Simulation summary

* rubidium copper sulfide RbCuS (Cmcm, no. 63): hybrid DFT (HSE06) volume 35.4 Å³/atom
* rubidium lithium hafnium selenide Rb2Li2HfSe4 (C222, no. 21): DFT (r2SCAN) volume 30.0 Å³/atom
* bromide of Millon's base (Hg2NBr) (P6_3/mmc, no. 194): r²SCAN+rVV10 volume 26.8 Å³/atom
* Li2BC (P-6m2, no. 187): r²SCAN+rVV10 volume 10.0 Å³/atom